Simulation summary

1. AgCo4Ni3 (P3m1): DFT-PBEsol lattice parameter along the a axis 2.521 Å, c-axis lattice parameter 16.36 Å, density ρ 9.589 g cm⁻³, average distance from each atom to its closest neighbor 2.444 Å, shortest Ag–X distance (X in the first shell) 2.521 Å, maximum distance from Ag to its first-shell neighbors 2.727 Å